Simulation summary

* orthorhombic tridymite (SiO2) (space group C222_1), +2% [100] uniaxial strain, lateral dimensions fixed: hybrid DFT (HSE06) electron band mass 0.55 m_e [observed: SiO2 (amorphous): electron mass = 0.5 m_e (film, tunnelling effective mass, thermally grown thin oxide, Fowler-Nordheim tunnelling)]
* In4 P4 Te1 Zn1 (space group R3m): DFT (r2SCAN) electron band mass 0.08 m_e
* In2ScBN4 (space group R3m): DFT (r2SCAN) electron band mass 0.16 m_e
* Fr3 Lu2 S6 Y1 (space group C2/m), at 2 GPa: DFT (r2SCAN) (remark: doubtful) electron band mass 0.43 m_e
* Bi2 O2 Se3 Sr2 (space group C2/m), (001) plane strained biaxially by +3%: DFT (r2SCAN) (remark: doubtful) electron band mass 0.31 m_e
* C5H5NO3 (space group P-1): DFT (LDA) (remark: doubtful) electron band mass 3.36 m_e
* Ga2 S3 (space group I4_1md), -2% axial strain in the [001] direction: mBJ electron band mass 0.44 m_e
* BaBiSe2F (space group P4/nmm), +1.5% uniaxial strain along [110]: DFT (r2SCAN) electron band mass 0.16 m_e
* Al2 Mg2 S3 Te2 (space group P-3m1): r2SCAN+D3(BJ) electron band mass 0.34 m_e
* CaNbVO6 (space group Cm): WC (remark: doubtful) electron band mass 2.52 m_e
* Al1 As5 B1 Ga3 (space group R3m): DFT (r2SCAN) (remark: doubtful: the gap is so narrow that the bands may be inverted) electron band mass 0.09 m_e
* C2 Mg1 (space group P4_2/mnm): DFT (r2SCAN) electron band mass 0.43 m_e
* I6 K2 Te1 (space group R-3): TASK electron band mass 0.64 m_e
* Br1 Cl1 Sr1 (space group Cmmm): DFT (r2SCAN) electron band mass 0.41 m_e
* Cd1 O7 Si2 Zr1 (space group C2), -4.5% axial strain in the [100] direction: BEEF-vdW electron band mass 0.60 m_e
* Ba1 O4 Sn1 Sr1 (space group Cmcm): DFT-PBEsol electron band mass 0.36 m_e
* In5 Li1 S4 Se4 (space group P-42m): DFT-PBEsol electron band mass 0.14 m_e
* LiCd2GaSe4 (space group I-4): hybrid DFT (HSE06) electron band mass 0.17 m_e
* Cd5 Hg3 S7 Te1 (space group Cm): DFT-PBEsol (remark: doubtful: the gap is so narrow that the bands may be inverted) electron band mass 0.04 m_e
* LaCsSeTe (space group R3m): DFT (r2SCAN) electron band mass 0.58 m_e
* N-Nb2O5: optB88-vdW electron band mass 0.67 m_e [observed: Nb2O5 (phase not stated): electron mass = 3 m_e (density-of-states)]
* P4 Sn3 (space group P-43m), (111) plane strained biaxially by +0.8%: mBJ electron band mass 0.25 m_e
* thiourea (CH4N2S) phase VI (space group Pnma): HISS (remark: doubtful: the result may have an error that comes from the set-up or the analysis) electron band mass 1.65 m_e
* ordered In0.8Ga0.2As (space group I-4): DFT (r2SCAN) (remark: doubtful: the gap is so narrow that the bands may be inverted) electron band mass 0.01 m_e